Simulation summary

Q: What does PBEsol give for Ca2LaTaO6 (space group Pmm2)?
A: The conduction-band effective mass is 0.59 m_e.